La₂ZnBi₄ (P-4m2) was studied in r2SCAN, where its net moment equals 0.00 μB/atom.

Within r2SCAN, Li₃MnN₂ (I-42d) is found to have a net moment of 0.00 μB/atom.

Within PBE, Rb₂Na₂CdBi₂ (R-3m) is found to have a net moment of 0.00 μB/atom.

Within r2SCAN, Nb₂Ni₃Al (P6₃/mmc) is found to have a net moment of 0.42 μB/atom.

Within PBE, cubic RbZnF₃ is found to have a net moment of 0.00 μB/atom.

Tm₃Mg₄Ag₂ (P-62m) was studied in PBE (remark: 4f moments left out), where its net moment equals 0.00 μB/atom.

YCo₂B₆ (Cmmm) was studied in PBE, where its net moment equals 0.00 μB/atom.

Tl₂SnTe₅ (I4/mcm) was studied in r2SCAN, where its net moment equals 0.00 μB/atom.